First-principles data

Nb2ZnAl3 (P63/mmc) was studied in DFT-PBEsol, where its softest optical mode frequency at q = 0 (negative if unstable) equals 104.3 cm⁻¹.

Within DFT-PBEsol, Sn substituting for Sb in SrCa₈Sb₆ (#148) (1-in-12 replacement) is found to have an a of 9.118 angstrom, a unit-cell edge length c of 20.31 angstrom, an average distance from the dopant site to its 7 nearest neighbors of 3.221 angstrom and a lattice volume change on a per-atom basis of -1.211 %.